First-principles data

We ran DFT-HSE06 on monoclinic Cd₂SnSTe₂ in C2/m and found that its density of states within about 0.4 eV of the Fermi energy is 0.090 states/eV per atom.
We ran evGW0@PBEsol on tetragonal V₂Ag₃LiK₂O₈ in P4̄ and found that its calculated band-gap energy is 3.5 eV.
We ran MACE-MPA-0 (machine-learned potential) on rhombohedral Hg₃Mg₂S₂Te₃ in R3m and found that its bulk modulus is 38 GPa.
We ran DFT-r2SCAN on BaMg6Ag4 in P-6m2 and found that its formation energy is -0.2 eV atom⁻¹.
When BiTl2FeO6 in R3 is calculated with r2SCAN+rVV10 (remark: not the ground state; doubtful), the effective mass of electrons is 1.16 m₀.
When Cu3Au-type Ir₃Ti (P = 2 GPa) is calculated with BEEF-vdW, the stiffness matrix element C44 is 231.7 GPa, the ν_VRH is 0.254, the polycrystalline longitudinal elastic wave velocity vl is 5.411 km s⁻¹, the shear sound speed (polycrystalline) is 3.107 km s⁻¹ and the θD from the mean sound velocity is 421.0 K.
We ran DFT-r2SCAN on monoclinic NiPd₂Ti₅Si₈ in Pm (ε_biax = +2% in the (001) plane) and found that its V/N is 15 Å3/atom.
We ran MACE-MPA-0+D3(BJ) (machine-learned potential) on BaBi2Nb2O9 in I4/mmm and found that its formation energy is -2.4 eV atom⁻¹.